DFT results

Nb2B3 (Cmcm)
functional: phonons alone in r2SCAN, at 300 K
r2SCAN electron mean free path at 300 K, including any spin-orbit correction: 9.8 nm
intrinsic (phonon-limited) resistivity ρ at 300 K: 11.79 uOhm cm

CaVO2 (R-3m, rhombohedral)
functional: r2SCAN+U
min. optical phonon freq.: 215 cm^-1